Calculated properties

1. BN (space group F-43m), Gd on B's site: DD-RSH-CAM (remark: a charge may not be stable) highest stable charge 2 e
2. ordered Ga₀.₈₇₅Al₀.₁₂₅As (space group #216), point defect Cr_Ga, chemically ordered alloy, 4a site, 4 As neighbors, mean bond length 2.46 Å: HSE06 (remark: this method missed its lab check) highest stable charge 1 e, lowest stable charge -1 e
3. MgZnO2 (space group Pmc21), B on O's site, an ordered alloy, on the 2a site with 2 Mg + 2 Zn neighbours at a mean 1.98 Å: r2SCAN with HSE06 band edges highest stable charge 5 e, lowest stable charge 0.00 e
4. bixbyite Dy₂O₃, point defect P_O: r2SCAN with HSE06 band edges (remark: a further charge may be stable; this method missed its lab check) highest stable charge 7 e